DFT results

At the dielectric-dependent PBE0 level, the a-Lu$_{0.5}$Sr$_{0.5}$O$_{0.91}$N$_{0.23}$–4H-SiC interface (remark: a learned potential made the glass) shows a theoretical gate dielectric bandgap of 3.013 eV.
According to dielectric-dependent PBE0, amorphous Ti0.8Sc0.2O1.38N0.35 on GaN (remark: a learned potential made the glass) has a theoretical gate dielectric bandgap of 3.523 eV.
According to dielectric-dependent PBE0, the a-Sc$_{0.6}$Ga$_{0.4}$O$_{1.5}$–4H-SiC interface (remark: a learned potential made the glass) has a theoretical gate dielectric bandgap of 5.431 eV.
According to dielectric-dependent PBE0, the a-Be$_{0.8}$Ti$_{0.2}$O$_{1.2}$–InGaAs$_2$ interface (remark: a learned potential made the glass; this method failed its lab check) has a theoretical gate dielectric bandgap of 6.125 eV.
According to dielectric-dependent PBE0, the a-Y$_{0.6}$Al$_{0.4}$O$_{1.09}$N$_{0.27}$–GaN interface (remark: a learned potential made the glass) has a theoretical gate dielectric bandgap of 4.723 eV.
At the dielectric-dependent PBE0 level, the a-Al$_2$Si$_2$O$_7$–1L-WS$_2$ interface (remark: a learned potential made the glass; this method failed its lab check) shows a theoretical gate dielectric bandgap of 8.554 eV.
At the dielectric-dependent PBE0 level, the a-Si$_{0.9}$Zn$_{0.1}$O$_{1.9}$–InGaP$_2$ interface (remark: a learned potential made the glass; this method failed its lab check) shows a theoretical gate dielectric bandgap of 8.902 eV.
At the dielectric-dependent PBE0 level, the a-Hf$_{0.9}$Sc$_{0.1}$O$_{1.95}$–InSb interface (remark: a learned potential made the glass; this method failed its lab check) shows a theoretical gate dielectric bandgap of 6.061 eV.
According to dielectric-dependent PBE0, the a-Mg$_{0.6}$Sc$_{0.4}$O$_{0.87}$N$_{0.22}$–GaN interface (remark: a learned potential made the glass) has a theoretical gate dielectric bandgap of 4.247 eV.
At the dielectric-dependent PBE0 level, the a-La$_{0.8}$Zn$_{0.2}$O$_{1.4}$–GaN interface (remark: a learned potential made the glass) shows a theoretical gate dielectric bandgap of 4.823 eV.
According to dielectric-dependent PBE0, the a-Ti$_{0.7}$Si$_{0.3}$O$_2$–InAlAs$_2$ interface (remark: a learned potential made the glass; this method failed its lab check) has a theoretical gate dielectric bandgap of 5.901 eV.
According to dielectric-dependent PBE0, the a-Al$_{0.7}$Y$_{0.3}$O$_{1.5}$–1L-MoTe$_2$ interface (remark: a learned potential made the glass; this method failed its lab check) has a theoretical gate dielectric bandgap of 6.576 eV.
At the dielectric-dependent PBE0 level, the a-Y$_2$Zn$_2$O$_5$–4H-SiC interface (remark: a learned potential made the glass) shows a theoretical gate dielectric bandgap of 4.536 eV.
At the dielectric-dependent PBE0 level, the a-La$_{0.9}$Si$_{0.1}$O$_{1.13}$N$_{0.28}$–GaN interface (remark: a learned potential made the glass) shows a theoretical gate dielectric bandgap of 3.699 eV.
According to dielectric-dependent PBE0, the a-Ta$_{0.9}$Lu$_{0.1}$O$_{2.4}$–GaN interface (remark: a learned potential made the glass) has a theoretical gate dielectric bandgap of 5.649 eV.
According to dielectric-dependent PBE0, the a-Hf$_{0.8}$Ga$_{0.2}$O$_{1.9}$–GaN interface (remark: a learned potential made the glass) has a theoretical gate dielectric bandgap of 5.719 eV.
According to dielectric-dependent PBE0, amorphous Al0.6Si0.4O1.7 on InGaP2 (remark: a learned potential made the glass; this method failed its lab check) has a theoretical gate dielectric bandgap of 8.140 eV.
At the dielectric-dependent PBE0 level, the a-Si$_{0.6}$Hf$_{0.4}$O$_{1.71}$N$_{0.19}$–4H-SiC interface (remark: a learned potential made the glass) shows a theoretical gate dielectric bandgap of 7.166 eV.
At the dielectric-dependent PBE0 level, the a-Mg$_{0.9}$Zr$_{0.1}$O$_{1.1}$–GaN interface (remark: a learned potential made the glass) shows a theoretical gate dielectric bandgap of 5.732 eV.
According to dielectric-dependent PBE0, the a-Hf$_{0.9}$Al$_{0.1}$O$_{1.95}$–GaN interface (remark: a learned potential made the glass) has a theoretical gate dielectric bandgap of 6.068 eV.
According to dielectric-dependent PBE0, the a-B$_{0.8}$Zn$_{0.2}$O$_{1.4}$–GaN interface (remark: a learned potential made the glass) has a theoretical gate dielectric bandgap of 8.454 eV.
According to dielectric-dependent PBE0, the a-Y$_{0.6}$Si$_{0.4}$O$_{1.7}$–4H-SiC interface (remark: a learned potential made the glass) has a theoretical gate dielectric bandgap of 6.907 eV.
At the dielectric-dependent PBE0 level, the a-Si$_{0.9}$La$_{0.1}$O$_{1.67}$N$_{0.19}$–GaN interface (remark: a learned potential made the glass) shows a theoretical gate dielectric bandgap of 7.505 eV.
At the dielectric-dependent PBE0 level, the a-Si$_{0.6}$Ho$_{0.4}$O$_{1.8}$–Si interface (remark: a learned potential made the glass; this method failed its lab check; 4f levels left out) shows a theoretical gate dielectric bandgap of 7.714 eV.